Computed values

crystal; space group; case; functional; Bader charge of W (at the transition state) [e]; magnetic moment of W (at the transition state) [μB]; relaxation volume (at the transition state) [Å³]; shortest W-Al distance (at the transition state) [Å]; shortest W-Ti distance (at the transition state) [Å]
tetragonal TiAl3; I4/mmm; tungsten diffusion via vacancies, starting from W_Al + V_Al, lowest-energy pair with W moved to the Ti site; DFT (r2SCAN); -2.26; 0; -1.8; 2.69; 2.75